Relaxed structures from a DFT study of an adlayer of dmbd on Al/Ru-terminated RuAl(110)

They can include metastable forms and reference structures, such as a clean host or a free molecule. Learned potentials proposed many of the starting structures, and made any amorphous part.

A slab (Al56C6H10Ru56), relaxed in rev-vdW-DF2 with the first 56 atoms held:
128
Lattice="14.6617 0 0 -4.8872 12.0953 0 0 0 25" pbc="T T F"
Al 3.665 0 6
Al 10.996 0 6
Ru 1.222 0.864 6
Ru 8.553 0.864 6
Al 6.109 1.728 6
Al 13.44 1.728 6
Ru 3.665 2.592 6
Ru 10.996 2.592 6
Al 1.222 3.456 6
Al 8.553 3.456 6
Ru -1.222 4.32 6
Ru 6.109 4.32 6
Al 3.665 5.184 6
Al 10.996 5.184 6
Ru 1.222 6.048 6
Ru 8.553 6.048 6
Al -1.222 6.912 6
Al 6.109 6.912 6
Ru 3.665 7.776 6
Ru 10.996 7.776 6
Al 1.222 8.639 6
Al 8.553 8.639 6
Ru -1.222 9.503 6
Ru 6.109 9.503 6
Al -3.665 10.367 6
Al 3.665 10.367 6
Ru 1.222 11.231 6
Ru 8.553 11.231 6
Al 0 0 8.116
Al 7.331 0 8.116
Ru 4.887 0.864 8.116
Ru 12.218 0.864 8.116
Al 2.444 1.728 8.116
Al 9.774 1.728 8.116
Ru 0 2.592 8.116
Ru 7.331 2.592 8.116
Al 4.887 3.456 8.116
Al 12.218 3.456 8.116
Ru 2.444 4.32 8.116
Ru 9.774 4.32 8.116
Al 0 5.184 8.116
Al 7.331 5.184 8.116
Ru -2.444 6.048 8.116
Ru 4.887 6.048 8.116
Al 2.444 6.912 8.116
Al 9.774 6.912 8.116
Ru 0 7.776 8.116
Ru 7.331 7.776 8.116
Al -2.444 8.639 8.116
Al 4.887 8.639 8.116
Ru 2.444 9.503 8.116
Ru 9.774 9.503 8.116
Al 0 10.367 8.116
Al 7.331 10.367 8.116
Ru -2.444 11.231 8.116
Ru 4.887 11.231 8.116
Al 3.672 0 10.205
Al 10.998 0.005 10.207
Ru 1.222 0.864 10.209
Ru 8.553 0.864 10.214
Al 6.107 1.723 10.207
Al 13.434 1.728 10.205
Ru 3.665 2.592 10.21
Ru 10.989 2.599 10.216
Al 1.222 3.459 10.193
Al 8.544 3.453 10.21
Ru -1.235 4.322 10.21
Ru 6.105 4.318 10.211
Al 3.667 5.188 10.206
Al 11.002 5.197 10.232
Ru 8.552 6.043 10.208
Ru 1.217 6.058 10.21
Al 6.109 6.912 10.208
Ru 3.666 7.78 10.208
Ru 11.001 7.765 10.21
Al 1.216 8.626 10.232
Al 8.551 8.635 10.206
Ru -1.209 9.501 10.211
Ru 6.113 9.505 10.211
Al -3.666 10.364 10.193
Al 3.674 10.37 10.21
Ru 1.229 11.224 10.216
Ru 8.553 11.231 10.21
Al -1.222 6.912 10.289
Al 14.645 0.01 12.337
Ru 4.894 0.844 12.304
Ru 12.211 0.884 12.304
Al 2.46 1.718 12.337
Ru 0.018 2.599 12.284
Ru 7.315 2.581 12.307
Al 4.883 3.45 12.341
Al 12.228 3.473 12.343
Ru 2.443 4.306 12.288
Ru 9.762 4.31 12.29
Al 0 5.194 12.258
Al 7.328 5.176 12.338
Ru 4.89 6.047 12.304
Al 2.452 6.916 12.313
Al 9.767 6.907 12.313
Ru 7.328 7.777 12.304
Al -2.443 8.629 12.258
Al 4.89 8.647 12.338
Ru 2.456 9.513 12.291
Ru 9.775 9.517 12.288
Al -0.01 10.35 12.343
Al 7.335 10.373 12.341
Ru -2.461 11.224 12.284
Ru 4.903 11.242 12.307
Al 9.766 1.734 12.352
Al 2.452 12.089 12.352
Ru 12.194 6.048 12.53
Ru 0.025 7.775 12.53
C 12.301 5.363 14.643
C -1.95 6.731 14.611
C -0.493 7.089 14.61
C -0.082 8.458 14.643
H -1.631 4.572 14.83
H -0.812 9.248 14.831
H 0.414 5.075 14.854
H -2.857 8.745 14.855
H 11.316 5.144 15.065
H 0.902 8.677 15.065
H 1.49 6.435 15.211
H 10.728 7.385 15.213
C 0.448 6.094 15.277
C -2.89 7.727 15.278
H 0.174 6.011 16.346
H -2.616 7.809 16.346

A slab (Al56C6H10Ru56), relaxed in rev-vdW-DF2 with the first 56 atoms held:
128
Lattice="14.6617 0 0 -4.8872 12.0953 0 0 0 25" pbc="T T F"
Al 3.665 0 6
Al 10.996 0 6
Ru 1.222 0.864 6
Ru 8.553 0.864 6
Al 6.109 1.728 6
Al 13.44 1.728 6
Ru 3.665 2.592 6
Ru 10.996 2.592 6
Al 1.222 3.456 6
Al 8.553 3.456 6
Ru -1.222 4.32 6
Ru 6.109 4.32 6
Al 3.665 5.184 6
Al 10.996 5.184 6
Ru 1.222 6.048 6
Ru 8.553 6.048 6
Al -1.222 6.912 6
Al 6.109 6.912 6
Ru 3.665 7.776 6
Ru 10.996 7.776 6
Al 1.222 8.639 6
Al 8.553 8.639 6
Ru -1.222 9.503 6
Ru 6.109 9.503 6
Al -3.665 10.367 6
Al 3.665 10.367 6
Ru 1.222 11.231 6
Ru 8.553 11.231 6
Al 0 0 8.116
Al 7.331 0 8.116
Ru 4.887 0.864 8.116
Ru 12.218 0.864 8.116
Al 2.444 1.728 8.116
Al 9.774 1.728 8.116
Ru 0 2.592 8.116
Ru 7.331 2.592 8.116
Al 4.887 3.456 8.116
Al 12.218 3.456 8.116
Ru 2.444 4.32 8.116
Ru 9.774 4.32 8.116
Al 0 5.184 8.116
Al 7.331 5.184 8.116
Ru -2.444 6.048 8.116
Ru 4.887 6.048 8.116
Al 2.444 6.912 8.116
Al 9.774 6.912 8.116
Ru 0 7.776 8.116
Ru 7.331 7.776 8.116
Al -2.444 8.639 8.116
Al 4.887 8.639 8.116
Ru 2.444 9.503 8.116
Ru 9.774 9.503 8.116
Al 0 10.367 8.116
Al 7.331 10.367 8.116
Ru -2.444 11.231 8.116
Ru 4.887 11.231 8.116
Al 3.672 0 10.204
Al 10.998 0.005 10.208
Ru 1.222 0.864 10.209
Ru 8.553 0.864 10.214
Al 6.107 1.722 10.208
Al 13.433 1.727 10.204
Ru 3.665 2.592 10.21
Ru 10.989 2.599 10.216
Al 1.223 3.459 10.193
Al 8.544 3.453 10.209
Ru -1.234 4.321 10.211
Ru 6.105 4.318 10.211
Al 3.666 5.188 10.206
Al 11.002 5.197 10.23
Ru 8.552 6.043 10.208
Ru 1.218 6.058 10.21
Al 6.109 6.912 10.209
Ru 3.666 7.78 10.208
Ru 11.001 7.765 10.21
Al 1.216 8.626 10.23
Al 8.552 8.635 10.206
Ru -1.21 9.502 10.211
Ru 6.113 9.505 10.211
Al -3.667 10.364 10.193
Al 3.674 10.37 10.209
Ru 1.229 11.224 10.216
Ru 8.553 11.231 10.21
Al -1.222 6.912 10.29
Al 14.645 0.009 12.336
Ru 4.894 0.843 12.303
Ru 12.212 0.885 12.303
Al 2.461 1.719 12.336
Ru 0.018 2.597 12.283
Ru 7.316 2.582 12.307
Al 4.884 3.449 12.34
Al 12.229 3.474 12.344
Ru 2.444 4.308 12.289
Ru 9.762 4.309 12.289
Al 0.002 5.194 12.258
Al 7.327 5.178 12.338
Ru 4.889 6.045 12.304
Al 2.451 6.917 12.313
Al 9.768 6.906 12.313
Ru 7.329 7.778 12.304
Al -2.445 8.629 12.258
Al 4.891 8.645 12.338
Ru 2.456 9.514 12.289
Ru 9.775 9.515 12.289
Al -0.01 10.349 12.344
Al 7.334 10.374 12.34
Ru -2.462 11.226 12.283
Ru 4.902 11.241 12.307
Al 9.767 1.733 12.352
Al 2.452 12.09 12.352
Ru 12.196 6.046 12.528
Ru 0.022 7.777 12.528
C 12.334 5.339 14.634
C -1.947 6.717 14.609
C -0.496 7.106 14.609
C -0.116 8.484 14.633
H -1.58 4.564 14.813
H -0.863 9.259 14.813
H 0.456 5.116 14.874
H -2.899 8.707 14.874
H 11.357 5.096 15.06
H 0.861 8.727 15.06
H 1.498 6.503 15.226
H 10.721 7.32 15.226
C 0.463 6.138 15.289
C -2.906 7.686 15.289
H 0.186 6.058 16.357
H -2.629 7.766 16.357

A slab (Al56C6H10Ru56), relaxed in rev-vdW-DF2 with the first 56 atoms held:
128
Lattice="14.6617 0 0 -4.8872 12.0953 0 0 0 25" pbc="T T F"
Al 3.665 0 6
Al 10.996 0 6
Ru 1.222 0.864 6
Ru 8.553 0.864 6
Al 6.109 1.728 6
Al 13.44 1.728 6
Ru 3.665 2.592 6
Ru 10.996 2.592 6
Al 1.222 3.456 6
Al 8.553 3.456 6
Ru -1.222 4.32 6
Ru 6.109 4.32 6
Al 3.665 5.184 6
Al 10.996 5.184 6
Ru 1.222 6.048 6
Ru 8.553 6.048 6
Al -1.222 6.912 6
Al 6.109 6.912 6
Ru 3.665 7.776 6
Ru 10.996 7.776 6
Al 1.222 8.639 6
Al 8.553 8.639 6
Ru -1.222 9.503 6
Ru 6.109 9.503 6
Al -3.665 10.367 6
Al 3.665 10.367 6
Ru 1.222 11.231 6
Ru 8.553 11.231 6
Al 0 0 8.116
Al 7.331 0 8.116
Ru 4.887 0.864 8.116
Ru 12.218 0.864 8.116
Al 2.444 1.728 8.116
Al 9.774 1.728 8.116
Ru 0 2.592 8.116
Ru 7.331 2.592 8.116
Al 4.887 3.456 8.116
Al 12.218 3.456 8.116
Ru 2.444 4.32 8.116
Ru 9.774 4.32 8.116
Al 0 5.184 8.116
Al 7.331 5.184 8.116
Ru -2.444 6.048 8.116
Ru 4.887 6.048 8.116
Al 2.444 6.912 8.116
Al 9.774 6.912 8.116
Ru 0 7.776 8.116
Ru 7.331 7.776 8.116
Al -2.444 8.639 8.116
Al 4.887 8.639 8.116
Ru 2.444 9.503 8.116
Ru 9.774 9.503 8.116
Al 0 10.367 8.116
Al 7.331 10.367 8.116
Ru -2.444 11.231 8.116
Ru 4.887 11.231 8.116
Al 11.007 0.008 10.203
Ru 1.223 0.86 10.21
Ru 8.562 0.86 10.208
Al 6.116 1.73 10.205
Al 13.444 1.733 10.213
Ru 3.667 2.588 10.209
Ru 10.999 2.594 10.212
Al 1.216 3.45 10.201
Al 8.554 3.455 10.21
Ru -1.228 4.329 10.218
Ru 6.111 4.32 10.208
Al 3.669 5.179 10.192
Al 10.985 5.179 10.201
Ru 1.218 6.044 10.212
Ru 8.549 6.049 10.21
Al -1.21 6.929 10.227
Al 6.111 6.919 10.204
Ru 3.664 7.779 10.209
Ru 10.995 7.767 10.208
Al 8.549 8.642 10.213
Ru -1.225 9.496 10.213
Ru 6.103 9.513 10.218
Al -3.67 10.36 10.202
Al 3.646 10.359 10.229
Ru 1.23 11.232 10.213
Ru 8.555 11.233 10.212
Al -1.221 12.092 10.201
Al 1.216 8.643 10.301
Al 2.443 6.91 12.248
Al -0.005 0.018 12.343
Ru 4.886 0.866 12.293
Ru 12.223 0.867 12.309
Al 2.442 1.713 12.339
Al 9.781 1.725 12.34
Ru 0.012 2.62 12.305
Ru 7.337 2.584 12.305
Al 4.905 3.442 12.338
Ru 2.466 4.305 12.282
Ru 9.774 4.316 12.31
Al 0.011 5.216 12.345
Al 7.338 5.182 12.337
Ru 4.888 6.027 12.286
Ru 12.198 6.027 12.28
Al 9.759 6.917 12.339
Ru 7.308 7.777 12.305
Al -2.449 8.616 12.309
Al 4.857 8.635 12.345
Ru 9.784 9.512 12.305
Al -0.006 10.374 12.268
Ru -2.455 11.227 12.293
Ru 4.916 11.234 12.282
Al 2.465 12.09 12.311
Al 12.225 3.448 12.352
Al 7.346 10.363 12.351
Ru -0.006 7.787 12.517
Ru 2.443 9.512 12.517
C 0.553 7.037 14.54
C 0.42 8.46 14.62
C 2.953 8.862 14.583
C 1.615 9.368 14.622
H 1.538 6.572 14.666
H 3.139 7.794 14.738
H 0.596 11.307 14.94
H -0.236 6.442 15.009
H 3.728 9.485 15.038
H -1.163 9.95 15.023
H -1.646 8.257 15.242
H 2.349 11.319 15.215
C 1.44 10.71 15.321
C -0.813 8.963 15.361
H -0.585 9.04 16.441
H 1.268 10.542 16.4

A slab (Al56C6H10Ru56), relaxed in rev-vdW-DF2 with the first 56 atoms held:
128
Lattice="14.6617 0 0 -4.8872 12.0953 0 0 0 25" pbc="T T F"
Al 3.665 0 6
Al 10.996 0 6
Ru 1.222 0.864 6
Ru 8.553 0.864 6
Al 6.109 1.728 6
Al 13.44 1.728 6
Ru 3.665 2.592 6
Ru 10.996 2.592 6
Al 1.222 3.456 6
Al 8.553 3.456 6
Ru -1.222 4.32 6
Ru 6.109 4.32 6
Al 3.665 5.184 6
Al 10.996 5.184 6
Ru 1.222 6.048 6
Ru 8.553 6.048 6
Al -1.222 6.912 6
Al 6.109 6.912 6
Ru 3.665 7.776 6
Ru 10.996 7.776 6
Al 1.222 8.639 6
Al 8.553 8.639 6
Ru -1.222 9.503 6
Ru 6.109 9.503 6
Al -3.665 10.367 6
Al 3.665 10.367 6
Ru 1.222 11.231 6
Ru 8.553 11.231 6
Al 0 0 8.116
Al 7.331 0 8.116
Ru 4.887 0.864 8.116
Ru 12.218 0.864 8.116
Al 2.444 1.728 8.116
Al 9.774 1.728 8.116
Ru 0 2.592 8.116
Ru 7.331 2.592 8.116
Al 4.887 3.456 8.116
Al 12.218 3.456 8.116
Ru 2.444 4.32 8.116
Ru 9.774 4.32 8.116
Al 0 5.184 8.116
Al 7.331 5.184 8.116
Ru -2.444 6.048 8.116
Ru 4.887 6.048 8.116
Al 2.444 6.912 8.116
Al 9.774 6.912 8.116
Ru 0 7.776 8.116
Ru 7.331 7.776 8.116
Al -2.444 8.639 8.116
Al 4.887 8.639 8.116
Ru 2.444 9.503 8.116
Ru 9.774 9.503 8.116
Al 0 10.367 8.116
Al 7.331 10.367 8.116
Ru -2.444 11.231 8.116
Ru 4.887 11.231 8.116
Al 11.002 0.004 10.211
Ru 1.223 0.862 10.21
Ru 8.558 0.863 10.208
Al 6.112 1.729 10.205
Al 13.441 1.727 10.205
Ru 3.665 2.592 10.21
Ru 10.996 2.592 10.21
Al 1.218 3.454 10.205
Al 8.551 3.456 10.205
Ru -1.227 4.32 10.208
Ru 6.107 4.321 10.21
Al 3.661 5.186 10.194
Al 10.99 5.18 10.211
Ru 8.55 6.047 10.212
Ru 1.21 6.053 10.211
Al -1.211 6.913 10.233
Al 6.109 6.92 10.206
Ru 3.664 7.79 10.209
Ru 10.998 7.768 10.215
Al 8.552 8.639 10.211
Ru -1.221 9.489 10.209
Ru 6.107 9.511 10.215
Al -3.666 10.359 10.206
Al 3.654 10.365 10.234
Ru 1.233 11.226 10.211
Ru 8.555 11.232 10.212
Al -1.217 12.093 10.194
Al 1.221 8.639 10.287
Al 7.341 0.003 12.316
Ru 4.876 0.863 12.288
Ru 12.236 0.876 12.306
Al 2.437 1.738 12.339
Al 9.784 1.719 12.338
Ru -0.004 2.59 12.302
Ru 7.335 2.592 12.302
Al 4.894 3.445 12.339
Al 12.208 3.465 12.338
Ru 2.455 4.321 12.289
Ru 9.756 4.307 12.306
Al -0.011 5.179 12.314
Al 7.324 5.193 12.34
Ru 4.875 6.036 12.285
Ru 12.198 6.045 12.292
Al 2.433 6.918 12.258
Al 9.761 6.908 12.348
Ru 7.318 7.784 12.305
Al -2.429 8.644 12.34
Al 4.871 8.635 12.341
Ru 9.787 9.494 12.305
Al 0.01 10.36 12.258
Al 7.343 10.371 12.348
Ru -2.431 11.243 12.286
Ru 4.907 11.233 12.292
Al -4.881 12.085 12.34
Ru -0.012 7.752 12.53
Ru 2.452 9.525 12.532
C -0.617 8.043 14.648
C 0.811 8.002 14.613
C 1.612 9.27 14.614
C 3.039 9.229 14.654
H 2.438 6.505 14.85
H 3.56 8.29 14.848
H -1.139 8.982 14.843
H -0.019 10.763 14.846
H -1.134 7.173 15.063
H 3.555 10.098 15.071
H 0.807 5.91 15.201
H 1.609 11.363 15.201
C 1.46 6.792 15.273
C 0.959 10.48 15.271
H 1.624 7.019 16.343
H 0.793 10.252 16.34

A slab (Al56C6H10Ru56), relaxed in rev-vdW-DF2 with the first 56 atoms held:
128
Lattice="14.6617 0 0 -4.8872 12.0953 0 0 0 25" pbc="T T F"
Al 3.665 0 6
Al 10.996 0 6
Ru 1.222 0.864 6
Ru 8.553 0.864 6
Al 6.109 1.728 6
Al 13.44 1.728 6
Ru 3.665 2.592 6
Ru 10.996 2.592 6
Al 1.222 3.456 6
Al 8.553 3.456 6
Ru -1.222 4.32 6
Ru 6.109 4.32 6
Al 3.665 5.184 6
Al 10.996 5.184 6
Ru 1.222 6.048 6
Ru 8.553 6.048 6
Al -1.222 6.912 6
Al 6.109 6.912 6
Ru 3.665 7.776 6
Ru 10.996 7.776 6
Al 1.222 8.639 6
Al 8.553 8.639 6
Ru -1.222 9.503 6
Ru 6.109 9.503 6
Al -3.665 10.367 6
Al 3.665 10.367 6
Ru 1.222 11.231 6
Ru 8.553 11.231 6
Al 0 0 8.116
Al 7.331 0 8.116
Ru 4.887 0.864 8.116
Ru 12.218 0.864 8.116
Al 2.444 1.728 8.116
Al 9.774 1.728 8.116
Ru 0 2.592 8.116
Ru 7.331 2.592 8.116
Al 4.887 3.456 8.116
Al 12.218 3.456 8.116
Ru 2.444 4.32 8.116
Ru 9.774 4.32 8.116
Al 0 5.184 8.116
Al 7.331 5.184 8.116
Ru -2.444 6.048 8.116
Ru 4.887 6.048 8.116
Al 2.444 6.912 8.116
Al 9.774 6.912 8.116
Ru 0 7.776 8.116
Ru 7.331 7.776 8.116
Al -2.444 8.639 8.116
Al 4.887 8.639 8.116
Ru 2.444 9.503 8.116
Ru 9.774 9.503 8.116
Al 0 10.367 8.116
Al 7.331 10.367 8.116
Ru -2.444 11.231 8.116
Ru 4.887 11.231 8.116
Al 3.67 0.004 10.213
Ru 1.23 0.863 10.209
Ru 8.537 0.87 10.203
Al 6.114 1.74 10.24
Al 13.456 1.736 10.201
Ru 3.666 2.595 10.211
Ru 11 2.586 10.212
Al 1.219 3.46 10.203
Ru -1.222 4.337 10.202
Ru 6.111 4.321 10.204
Al 3.665 5.184 10.202
Ru 8.564 6.033 10.227
Ru 1.22 6.051 10.212
Al -1.235 6.909 10.239
Al 6.104 6.913 10.2
Ru 3.66 7.779 10.206
Ru 10.993 7.774 10.204
Al 1.216 8.639 10.211
Al 8.548 8.644 10.201
Ru -1.226 9.504 10.211
Ru 6.105 9.502 10.207
Al -3.667 10.366 10.202
Al 3.663 10.374 10.203
Ru 1.219 11.232 10.213
Ru 8.553 11.236 10.206
Al 6.101 12.086 10.202
Al 8.568 3.459 10.254
Al 10.989 5.169 10.255
Al 0.027 0.009 12.343
Al 7.335 0.042 12.343
Ru 12.255 0.829 12.286
Ru 4.888 0.856 12.31
Al 2.463 1.718 12.344
Al 9.815 1.662 12.258
Ru 0.034 2.596 12.302
Al 4.908 3.446 12.335
Al 12.271 3.4 12.256
Ru 2.443 4.322 12.294
Al -0.026 5.202 12.338
Al 7.312 5.242 12.268
Ru 4.873 6.047 12.295
Al 2.435 6.924 12.337
Al 9.721 6.949 12.27
Ru 0.001 7.786 12.308
Ru 7.299 7.804 12.296
Al -2.455 8.607 12.337
Al 4.856 8.63 12.341
Ru 2.435 9.527 12.297
Ru 9.768 9.514 12.293
Al -0.005 10.368 12.349
Al 7.325 10.368 12.345
Ru -2.442 11.21 12.297
Ru 4.882 11.209 12.301
Ru 7.391 2.639 12.376
Ru 12.158 6.005 12.378
Ru 9.826 4.248 12.693
C 10.601 5.66 14.248
C 8.24 3.994 14.251
H 11.6 6.198 14.35
H 7.4 3.232 14.353
H 7.878 4.955 14.655
H 9.817 6.323 14.653
C 9.506 3.471 14.762
C 10.67 4.293 14.76
H 10.426 1.51 15.11
H 12.214 2.772 15.098
H 8.65 1.529 15.182
H 12.787 4.452 15.178
C 9.553 2.11 15.41
C 11.939 3.793 15.405
H 9.607 2.245 16.505
H 11.795 3.78 16.5

A slab (Al56C12H20Ru56), relaxed in rev-vdW-DF2 with the first 56 atoms held:
144
Lattice="14.6617 0 0 -4.8872 12.0953 0 0 0 25" pbc="T T F"
Al 3.665 0 6
Al 10.996 0 6
Ru 1.222 0.864 6
Ru 8.553 0.864 6
Al 6.109 1.728 6
Al 13.44 1.728 6
Ru 3.665 2.592 6
Ru 10.996 2.592 6
Al 1.222 3.456 6
Al 8.553 3.456 6
Ru -1.222 4.32 6
Ru 6.109 4.32 6
Al 3.665 5.184 6
Al 10.996 5.184 6
Ru 1.222 6.048 6
Ru 8.553 6.048 6
Al -1.222 6.912 6
Al 6.109 6.912 6
Ru 3.665 7.776 6
Ru 10.996 7.776 6
Al 1.222 8.639 6
Al 8.553 8.639 6
Ru -1.222 9.503 6
Ru 6.109 9.503 6
Al -3.665 10.367 6
Al 3.665 10.367 6
Ru 1.222 11.231 6
Ru 8.553 11.231 6
Al 0 0 8.116
Al 7.331 0 8.116
Ru 4.887 0.864 8.116
Ru 12.218 0.864 8.116
Al 2.444 1.728 8.116
Al 9.774 1.728 8.116
Ru 0 2.592 8.116
Ru 7.331 2.592 8.116
Al 4.887 3.456 8.116
Al 12.218 3.456 8.116
Ru 2.444 4.32 8.116
Ru 9.774 4.32 8.116
Al 0 5.184 8.116
Al 7.331 5.184 8.116
Ru -2.444 6.048 8.116
Ru 4.887 6.048 8.116
Al 2.444 6.912 8.116
Al 9.774 6.912 8.116
Ru 0 7.776 8.116
Ru 7.331 7.776 8.116
Al -2.444 8.639 8.116
Al 4.887 8.639 8.116
Ru 2.444 9.503 8.116
Ru 9.774 9.503 8.116
Al 0 10.367 8.116
Al 7.331 10.367 8.116
Ru -2.444 11.231 8.116
Ru 4.887 11.231 8.116
Al 3.676 0.001 10.198
Al 11.007 0.001 10.198
Ru 1.23 0.864 10.206
Ru 8.561 0.864 10.206
Al 6.114 1.727 10.204
Al 13.444 1.727 10.204
Ru 3.665 2.592 10.208
Ru 10.996 2.592 10.208
Al 1.217 3.457 10.204
Al 8.548 3.457 10.204
Ru -1.23 4.32 10.206
Ru 6.101 4.32 10.206
Al 3.655 5.182 10.198
Al 10.985 5.182 10.198
Ru 1.205 6.054 10.211
Ru 8.536 6.054 10.211
Al -1.212 6.92 10.228
Al 6.119 6.92 10.228
Ru 3.666 7.781 10.21
Ru 10.997 7.781 10.21
Ru -1.222 9.497 10.21
Ru 6.109 9.497 10.21
Al -3.675 10.358 10.229
Al 3.656 10.358 10.228
Ru 1.239 11.224 10.211
Ru 8.57 11.224 10.211
Al 1.222 8.639 10.296
Al 8.553 8.639 10.296
Al 0.014 0.001 12.318
Al 7.345 0.001 12.317
Ru 4.893 0.873 12.292
Ru 12.224 0.873 12.292
Al 2.447 1.73 12.341
Al 9.778 1.731 12.341
Ru 0 2.592 12.298
Ru 7.331 2.592 12.298
Al 4.884 3.453 12.341
Al 12.215 3.453 12.341
Ru 2.438 4.31 12.292
Ru 9.769 4.31 12.292
Al -0.014 5.183 12.318
Al 7.317 5.182 12.318
Ru 4.863 6.034 12.278
Ru 12.194 6.034 12.278
Al 2.425 6.917 12.257
Al 9.756 6.917 12.256
Al -2.444 8.639 12.327
Al 4.887 8.639 12.327
Al 0.019 10.362 12.255
Al 7.35 10.362 12.257
Ru -2.419 11.245 12.278
Ru 4.911 11.245 12.278
Ru -0.029 7.757 12.54
Ru 7.302 7.756 12.54
Ru 2.473 9.522 12.541
Ru 9.803 9.522 12.541
C 0.81 8.013 14.617
C 8.142 8.009 14.616
C 1.629 9.271 14.616
C 8.962 9.267 14.617
C -0.618 8.078 14.658
C 6.715 8.073 14.659
C 3.057 9.207 14.661
C 10.39 9.202 14.66
H 0.026 10.792 14.845
H 2.414 6.494 14.86
H 9.746 6.489 14.851
H 3.559 8.257 14.857
H 10.891 8.252 14.855
H -1.12 9.027 14.853
H 6.213 9.023 14.855
H 7.358 10.787 14.855
H -1.144 7.218 15.084
H 6.188 7.213 15.084
H -3.747 10.062 15.086
H 3.583 10.066 15.086
H 0.778 5.925 15.221
H 8.11 5.92 15.216
H 1.662 11.36 15.214
H 8.994 11.355 15.22
C 1.442 6.798 15.284
C 8.776 6.792 15.28
C 0.995 10.489 15.277
C 8.329 10.482 15.283
H 8.95 7.022 16.347
H 0.818 10.26 16.344
H 1.614 7.031 16.352
H 8.154 10.25 16.35

A slab (Al56C12H20Ru56), relaxed in rev-vdW-DF2 with the first 56 atoms held:
144
Lattice="14.6617 0 0 -4.8872 12.0953 0 0 0 25" pbc="T T F"
Al 3.665 0 6
Al 10.996 0 6
Ru 1.222 0.864 6
Ru 8.553 0.864 6
Al 6.109 1.728 6
Al 13.44 1.728 6
Ru 3.665 2.592 6
Ru 10.996 2.592 6
Al 1.222 3.456 6
Al 8.553 3.456 6
Ru -1.222 4.32 6
Ru 6.109 4.32 6
Al 3.665 5.184 6
Al 10.996 5.184 6
Ru 1.222 6.048 6
Ru 8.553 6.048 6
Al -1.222 6.912 6
Al 6.109 6.912 6
Ru 3.665 7.776 6
Ru 10.996 7.776 6
Al 1.222 8.639 6
Al 8.553 8.639 6
Ru -1.222 9.503 6
Ru 6.109 9.503 6
Al -3.665 10.367 6
Al 3.665 10.367 6
Ru 1.222 11.231 6
Ru 8.553 11.231 6
Al 0 0 8.116
Al 7.331 0 8.116
Ru 4.887 0.864 8.116
Ru 12.218 0.864 8.116
Al 2.444 1.728 8.116
Al 9.774 1.728 8.116
Ru 0 2.592 8.116
Ru 7.331 2.592 8.116
Al 4.887 3.456 8.116
Al 12.218 3.456 8.116
Ru 2.444 4.32 8.116
Ru 9.774 4.32 8.116
Al 0 5.184 8.116
Al 7.331 5.184 8.116
Ru -2.444 6.048 8.116
Ru 4.887 6.048 8.116
Al 2.444 6.912 8.116
Al 9.774 6.912 8.116
Ru 0 7.776 8.116
Ru 7.331 7.776 8.116
Al -2.444 8.639 8.116
Al 4.887 8.639 8.116
Ru 2.444 9.503 8.116
Ru 9.774 9.503 8.116
Al 0 10.367 8.116
Al 7.331 10.367 8.116
Ru -2.444 11.231 8.116
Ru 4.887 11.231 8.116
Al 3.667 0.011 10.195
Al 10.997 0.01 10.195
Ru 1.222 0.864 10.212
Ru 8.553 0.864 10.212
Al 6.106 1.73 10.206
Al 13.437 1.73 10.206
Ru 3.661 2.599 10.211
Ru 10.992 2.599 10.211
Al 1.219 3.458 10.207
Al 8.55 3.458 10.206
Ru -1.226 4.317 10.202
Ru 6.104 4.316 10.202
Al 3.677 5.194 10.222
Al 11.008 5.194 10.222
Ru 1.219 6.067 10.211
Ru 8.549 6.067 10.211
Al -1.229 6.912 10.239
Al 6.103 6.912 10.239
Ru 3.662 7.78 10.205
Ru 10.993 7.78 10.205
Ru -1.222 9.505 10.206
Ru 6.109 9.505 10.206
Al -3.68 10.364 10.2
Al 3.651 10.364 10.2
Ru 1.225 11.231 10.213
Ru 8.556 11.231 10.213
Al 1.216 8.645 10.282
Al 8.547 8.645 10.283
Ru 4.879 0.857 12.297
Ru 12.21 0.857 12.297
Ru 0.002 2.562 12.298
Ru 7.333 2.562 12.298
Ru 2.479 4.292 12.29
Ru 9.81 4.293 12.29
Al 0.051 5.131 12.27
Al 7.382 5.13 12.27
Al 2.485 6.873 12.28
Al 9.816 6.873 12.28
Al -2.47 8.668 12.275
Al 4.861 8.668 12.275
Al -0.027 10.367 12.266
Al 7.303 10.367 12.266
Ru -2.477 11.236 12.268
Ru 4.854 11.236 12.268
Al 2.42 12.068 12.348
Al 9.751 12.069 12.347
Al 2.444 1.72 12.35
Al 9.775 1.72 12.35
Al 4.915 3.462 12.351
Al 12.246 3.462 12.351
Ru -2.383 6.038 12.383
Ru 4.949 6.038 12.382
Ru 2.436 9.456 12.468
Ru 9.767 9.456 12.468
Ru -0.047 7.749 12.555
Ru 7.284 7.749 12.557
C -1.441 7.331 14.247
C 5.896 7.328 14.254
H -1.944 6.335 14.438
H 5.397 6.331 14.445
C 2.033 8.892 14.547
C 9.366 8.9 14.55
C -0.027 7.38 14.634
C 7.311 7.382 14.636
H -2.085 8.147 14.606
H 5.25 8.143 14.611
C 0.572 8.712 14.591
C 7.906 8.716 14.593
H 2.615 8.015 14.86
H 9.951 8.026 14.865
H 0.263 10.851 14.928
H 7.59 10.854 14.927
H -1.253 9.93 14.957
H 6.077 9.928 14.956
H 0.125 5.267 15.094
H 7.472 5.269 15.095
H 1.685 6.108 15.132
H 9.029 6.117 15.13
H 2.385 9.792 15.073
H 9.715 9.803 15.073
C -0.183 9.882 15.209
C 7.147 9.884 15.209
C 0.614 6.219 15.355
C 7.958 6.223 15.355
H -0.099 9.79 16.308
H 7.231 9.794 16.308
H 0.509 6.364 16.447
H 7.855 6.367 16.448
